Computed values

* ordered CdS0.5Se0.5 (P3m1), -0.75% uniaxial strain along [0001]: Stillinger-Weber (force field) strain energy 0.462 meV/atom, uniaxial stress (tension positive) -0.748 GPa
* PbTe (P63/mmc), -3% biaxial strain in the (0001) plane: DFT-PBE strain energy 10.74 meV/atom, mean in-plane normal stress in the tension-positive convention -1.616 GPa